DFT results

DFT (r2SCAN) run on MnPd₉Zn₂ intermetallic in P4/mmm (remark: metallic, and in good metals electrons carry most of the heat) finished: bulk over shear modulus = 3.74, longitudinal sound speed = 4.58 km/s, transverse sound speed = 2.03 km/s, mean sound speed = 2.29 km/s, Debye temperature = 279 K, minimum lattice thermal conductivity = 0.80 W/(m K)
DFT (r2SCAN) run on SrAg₂Au intermetallic in R3m finished: computed band gap = 0.0 eV
r²SCAN+U run on lithium actinium chromium oxide (LiAc₃Cr₂O₉) in C2 (remark: Some of its fitted couplings may be false, so none of these values can be relied on) finished: mean spins with what they induce (Cr) = 2 μB
r²SCAN+rVV10 run on RaAm₂Si₂S₈ in Cc finished: formation energy = -1.5 eV per atom